DFT results

Task: estimate the r2SCAN result for the (100) surface of Nb4Pt (C2/m) (6.6 Å film).
Answer: average nearest-neighbor distance 2.710 Å, height difference between the highest and lowest nuclei in the film 5.297 Å and minimum nearest-neighbour distance 2.666 Å

Task: estimate the r2SCAN result for La3PtTe2 (100) (No. 139) (4.5 Å thick film).
Answer: average nearest-neighbor distance 2.903 Å, height difference between the highest and lowest nuclei in the film 3.106 Å and minimum nearest-neighbour distance 2.737 Å

Task: estimate the r2SCAN result for Nb2MoZn (110) (No. 123) (6.9 Å thick film).
Answer: average nearest-neighbor distance 2.707 Å, height difference between the highest and lowest nuclei in the film 4.845 Å and minimum nearest-neighbour distance 2.646 Å

Q: What does PBEsol give for Co2Ni8Zn (100) (No. 12) (6.1 Å thick film)?
A: The average nearest-neighbor distance is 2.351 Å, the height difference between the highest and lowest nuclei in the film is 5.160 Å and the minimum nearest-neighbour distance is 2.315 Å.

Q: What does r2SCAN give for the (11-20) surface of Y3AuZn2 (P-3m1) (7.5 Å film)?
A: The average nearest-neighbor distance is 3.001 Å, the height difference between the highest and lowest nuclei in the film is 5.083 Å and the minimum nearest-neighbour distance is 2.868 Å.

Task: estimate the r2SCAN result for BaAg2BSe4 (100) (No. 121) (6.8 Å thick film).
Answer: average nearest-neighbor distance 2.345 Å, height difference between the highest and lowest nuclei in the film 5.971 Å and minimum nearest-neighbour distance 2.050 Å

Q: What does PBEsol give for a (0001) film of Mg3Bi2 (about 14 Å thick, with As for the outermost Bi)?
A: The average nearest-neighbor distance is 2.801 Å, the z_max − z_min of the atomic positions is 13.50 Å and the shortest interatomic distance between a substituted site and the remainder of the film is 2.517 Å.

Task: estimate the r2SCAN result for Ti2MoAl (110) (No. 123) (9.1 Å thick film).
Answer: average nearest-neighbor distance 2.672 Å, height difference between the highest and lowest nuclei in the film 7.064 Å and minimum nearest-neighbour distance 2.615 Å